Calculated properties

Calculations on Mn3Co3Sn2 (P-4m2, No. 115) with DFT-PBEsol yield an electronic density of states near the Fermi level (within about 0.2 eV) of 1.078 states/eV per atom, a spin polarisation in the vicinity of the Fermi level of -57.55 % and a maximum site-projected spin moment of 2.981 μB. Calculations on Rh (Fm-3m, No. 225) with LAK yield an electronic density of states near the Fermi level (within about 0.2 eV) of 1.369 states/eV per atom and a Fermi velocity averaged over the Fermi surface of 5.876 10⁵ m/s. With r²SCAN+rVV10, we obtain for an ultrathin sheet of TiSe2 a vacuum work function of 5.41 eV. With DFT-PBE, we obtain for HfSi2N4 (R3m, No. 160) (-3% (11-20) biaxial strain) a harmonic average of the effective mass of holes over crystal directions of 1.030 m₀. With GLLB-SC, we obtain for Na2SiO3 (Cmc21, No. 36) an effective mass of electrons of 0.54 m₀. Calculations on GaAl3As4 (Amm2) (+1.5% uniaxial strain along [100]) with DFT-PBEsol (remark: doubtful: the k-mesh, or the interpolation on it, may be too coarse) yield a static dielectric constant κ of 12.7. With DFT-HSE06, we obtain for LaOF (P4/nmm, No. 129) a theoretical Eg^dir of 3.763 eV. With DFT-PBE, we obtain for ScAl3O6 (R3, No. 146) a V/N of 9.5 Å3/atom. With DFT-PBE, we obtain for WVO4 (Pmma) (no spin) a lattice parameter along the a axis of 5.891 angstrom, a b lattice parameter of 3.993 angstrom, a c lattice constant of 8.639 angstrom, a volumetric mass density of 4.883 g/cc and a mean nearest-neighbour distance of 1.868 angstrom. Calculations on CsCl-type CoAl with EAM (force field) yield a V/N of 13.1 Å3/atom. Calculations on W3Ag (P2/m, No. 10) (at a pressure of 2.5 GPa) with DFT-PBE yield a theoretical band-gap energy of 0.00 eV. With WC, we obtain for cubic ScN a polycrystalline Poisson's ratio ν (Hill average) of 0.188, a vL (polycrystal) of 10.00 km s⁻¹, a transverse elastic wave velocity in the polycrystal of 6.203 km s⁻¹ and a Debye temperature ΘD from the average sound velocity of 909.6 K. Experimentally, it has a Debye temperature of 721 K. With PBE+D3(BJ), we obtain for Ag2H2PCl (Pm, No. 6) (-0.5% (100) biaxial strain) a distance from Cl to its farthest first-shell neighbor of 1.409 angstrom. Calculations on TiTaW2 (P-3m1, No. 164) (+1% [11-20] uniaxial strain) with PET-OMAD-S (machine-learned potential) yield an energy relative to the unstrained structure of 0.656 meV atom⁻¹ and a tension-positive uniaxial stress of 1.335 GPa. With TPSS, we obtain for AuCu2AsS4 (P-42m, No. 111) an electronic density of states near the Fermi level (within about 0.2 eV) of 0.442 states/eV per atom. With SevenNet-0 (machine-learned potential), we obtain for Ba4TlCdSn2 (R-3m, No. 166) a bulk modulus K of 20 GPa.